Simulation summary

amorphous HfO$_2$ surface at a coverage of 6.7 OH per nm², F atom (bonded to C) of intact adsorbed CF2, coverage 0.84 per nm² | PBEsol ΔSCF on r2SCAN+rVV10 geometries (remark: not checked against measurements; one small patch, and a learned potential made the glass; partly dissociated, with a bond stretched by over 18%; at best metastable, as a reacted form is lower; a bond of the surface opens) | F 1s binding energy shift relative to F bonded to C in gas-phase CF$_2$: -4.80 eV